r2SCAN run on K2GaAlO4 (space group I-4) finished: average volume per atom = 14.7 Å³ per atom
r2SCAN+D3(BJ) run on PtNiS4 (space group P2/m) finished: length of lattice vector b = 3.454 Å, cell length c = 5.975 Å, crystal density = 6.184 g cm⁻³, mean nearest-neighbour distance = 2.293 Å, β (conventional cell) = 90.16 degrees
PBEsol run on WCu5 (space group R32) finished: ΔHf = 0.34 eV/atom
HSE06 run on Cs2Rb2BeAs2 (space group R-3m) finished: calculated VBM–CBM gap = 1.31 eV